{"compound": "HfZrC2", "space_group": "Imma", "method": "GGA-PBEsol", "enthalpy of formation [eV atom⁻¹]": -1.0}
{"compound": "YGaInN3", "space_group": "P3m1", "method": "GGA-PBEsol", "enthalpy of formation [eV atom⁻¹]": -0.5}
{"compound": "Hf3ZrS5Se3", "space_group": "Cm", "method": "PBE+D3(BJ)", "enthalpy of formation [eV atom⁻¹]": -1.6}
{"compound": "PbZnSe2", "space_group": "Cm", "method": "r²SCAN+rVV10", "enthalpy of formation [eV atom⁻¹]": -0.5}
{"compound": "Ba2TiSnO6", "space_group": "P4/mmm", "method": "GGA-PBE", "enthalpy of formation [eV atom⁻¹]": -2.6}
{"compound": "Au6GaSb", "space_group": "Pmm2", "method": "LDA", "remark": "doubtful: it includes the strain energy of another functional's geometry", "enthalpy of formation [eV atom⁻¹]": 0.0}
{"compound": "MgNiTe4", "space_group": "P21/c", "method": "SevenNet-0 (machine-learned potential)", "enthalpy of formation [eV atom⁻¹]": -0.4}
{"compound": "Ga2AlP3", "space_group": "Cmc21", "system": "Cmc21 ordering, 44% unlike pairs", "method": "GGA-PBEsol", "enthalpy of formation [eV atom⁻¹]": -0.5}
{"compound": "TiTaCSi", "space_group": "R3m", "method": "vdW-DF", "remark": "doubtful: it includes the strain energy of another functional's geometry", "enthalpy of formation [eV atom⁻¹]": -0.6}
{"compound": "Ni3SO6", "space_group": "R3", "system": "FM", "method": "GGA-PBE", "enthalpy of formation [eV atom⁻¹]": -0.6}
{"compound": "Fe5Ni3", "space_group": "Cmmm", "method": "GGA-PBEsol", "remark": "doubtful: it includes the strain energy of another functional's geometry", "enthalpy of formation [eV atom⁻¹]": 0.0}
{"compound": "ScBiNi2O6", "space_group": "C2", "method": "PBE+U", "enthalpy of formation [eV atom⁻¹]": -1.8}
{"compound": "ScAlO3", "space_group": "R3c", "method": "GGA-PBEsol", "enthalpy of formation [eV atom⁻¹]": -3.3}
{"compound": "LiAgCl3", "space_group": "R3c", "method": "GGA-PBE", "enthalpy of formation [eV atom⁻¹]": -0.9}
{"compound": "WZrSSe3", "space_group": "P3m1", "method": "PBE+D3(BJ)", "enthalpy of formation [eV atom⁻¹]": -0.9}
{"compound": "CdZnS2", "space_group": "P3m1", "system": "P3m1 ordering, 38% unlike pairs", "method": "r²SCAN", "enthalpy of formation [eV atom⁻¹]": -0.9}
{"compound": "BaPbHf2O6", "space_group": "Pm", "method": "GGA-PBEsol", "enthalpy of formation [eV atom⁻¹]": -3.1}
{"compound": "Ni4Ta2O9", "space_group": "P-3c1", "method": "PBE+U", "enthalpy of formation [eV atom⁻¹]": -2.2}
{"compound": "WMoTe4", "space_group": "P-6m2", "method": "r²SCAN", "remark": "doubtful: it includes the strain energy of another functional's geometry", "enthalpy of formation [eV atom⁻¹]": -0.2}
{"compound": "InTaCl8", "space_group": "P2", "method": "LDA", "remark": "doubtful: it includes the strain energy of another functional's geometry", "enthalpy of formation [eV atom⁻¹]": -1.4}
{"compound": "Ag3AuCu2Sn2", "space_group": "Pm", "method": "PET-MAD-S 1.6 (machine-learned potential)", "enthalpy of formation [eV atom⁻¹]": 0.1}
{"compound": "LiLu4AlTe8", "space_group": "F-43m", "method": "GGA-PBEsol", "enthalpy of formation [eV atom⁻¹]": -1.1}
{"compound": "WC-type zirconium monotelluride", "method": "MACE-MPA-0 (machine-learned potential)", "enthalpy of formation [eV atom⁻¹]": -0.9}
{"compound": "In2AlAs3", "space_group": "C2221", "method": "GGA-PBEsol", "enthalpy of formation [eV atom⁻¹]": -0.3}